With r2SCAN, we obtain for MgRhH (P4/mmm) a mass per unit volume of 6.44 g/cc, a decomposition energy (negative if stable) of -61 meV/atom, an energy of cohesion of 3.62 eV/atom and a DOS at EF of 0.24 per eV per atom.
Calculations on Na2PdPb (F-43m) with PBE yield a mass per unit volume of 6.74 g/cc, an energy of cohesion of 2.38 eV/atom and a DOS at EF of 0.46 per eV per atom.